Calculated properties

Q: What does HSE06 give for Sc2MgHfAs4 [P2/m, #10]?
A: The theoretical band gap is 0.00 eV.

Q: What does HSE06 give for Mn(O2)2 [P2/m]?
A: The theoretical band gap is 0.00 eV.

Task: estimate the r²SCAN result for Hf3Ag2 [I4/mmm, #139].
Answer: theoretical band gap 0.00 eV

Task: estimate the r²SCAN+rVV10 result for FrCmPo2 [R-3m, #166].
Answer: theoretical band gap 1.46 eV

Task: estimate the HSE06 result for CsWSbO6 [Ima2, #46].
Answer: theoretical band gap 4.37 eV

Q: What does HSE06 give for Ti2Ni2SnSb [I-42d]?
A: The theoretical band gap is 0.00 eV.

Task: estimate the r²SCAN+rVV10 result for YAg2Cl5 [C2/c].
Answer: theoretical band gap 3.20 eV

Task: estimate the HSE06 result for AgS [C2/c, #15].
Answer: theoretical band gap 0.00 eV

Q: What does r²SCAN give for CaAg2F4 [Cmmm, #65]?
A: The theoretical band gap is 1.44 eV.

Q: What does HSE06 give for SrNd2Al2O7 [I4/mmm] (remark: 4f levels left out)?
A: The theoretical band gap is 4.73 eV.

Q: What does HSE06 give for RbNaGe2As2 [P3m1, #156]?
A: The theoretical band gap is 0.84 eV.

Q: What does HSE06 give for Ba3MgPa2O9 [P-3m1, #164]?
A: The theoretical band gap is 5.04 eV.

Q: What does r²SCAN+rVV10 give for C24H22Cu2I2N4 [P-1, #2]?
A: The theoretical band gap is 2.17 eV.

Task: estimate the HSE06 result for RbMgRuBr6 [P312].
Answer: theoretical band gap 1.88 eV

Q: What does HSE06 give for Mg2CrV3S8 [R-3m, #166]?
A: The theoretical band gap is 1.91 eV.

Q: What does r²SCAN give for EuPdSb [Pnma, #62]?
A: The theoretical band gap is 0.00 eV.